At the DFT-r2SCAN level, an O atom (bonded to 3 In and 1 Zn at 2.07 to 2.25 Å) in amorphous In-Zn oxide (In:Zn = 5:1) (defect-free, quenched sample 7) (remark: such values missed their lab check; a learned potential made the glass) shows an oxygen-17 quadrupolar coupling C_Q of 1.55 MHz and an asymmetry parameter of the nuclear quadrupole interaction of 0.86.
At the LAK on r²SCAN geometries level, an O atom (bonded to 1 Ga and 2 Zn; 3.09 Å from the defect) at an O vacancy (charge +2; the missing O was bonded to 3 In and 1 Zn; nearest metals In at 2.3 Å, In at 2.3 Å, Zn at 2.5 Å, In at 2.5 Å and Ga at 3.4 Å) in amorphous In-Ga-Zn-O (In:Ga:Zn = 3:2:1) (remark: such values missed their lab check; a learned potential made the glass; includes a lasting rearrangement of the glass) shows an oxygen-17 quadrupolar coupling C_Q of 5.18 MHz.
At the HSE06 on r²SCAN geometries level, an O atom (bonded to 2 In and 1 Ga; 3.45 Å from the defect) at an O vacancy with one H 2.9 Å away (charge -1; as H on metal; the missing O was bonded to 4 Ga; the metals nearest to the vacant site are Ga at 1.4 Å, Ga at 1.5 Å, Ga at 2.4 Å, Ga at 3.5 Å and Ga at 3.8 Å) in amorphous InGaO_x (In/Ga = 1/5) (remark: such values missed their lab check; a learned potential made the glass; metals trap two of the electrons, and in HSE06 such forms are almost never as stable as charge +1) shows an oxygen-17 quadrupolar coupling C_Q of 5.49 MHz.
According to DFT-r2SCAN, an O atom (bonded to 3 In and 1 Ga; to 2 In and 1 Ga without the defect; 2.42 Å from the defect) at interstitial H (charge -1; as H on metal; nearest metals In at 1.9 Å, In at 1.9 Å, Ga at 2.3 Å, In at 3.2 Å and Ga at 3.3 Å) in amorphous InGaO_x (In/Ga = 2/1) (remark: such values missed their lab check; a learned potential made the glass; usually not the lowest form at this charge) has an oxygen-17 quadrupolar coupling C_Q of -2.60 MHz and an asymmetry parameter of the nuclear quadrupole interaction of 0.42.